DFT results

(0 1 0)-oriented Au2La3Si4 surface in C2/m, No. 12, slab thickness = 8.5 Å
functional: DFT (PBEsol)
electron work function: 3.58 eV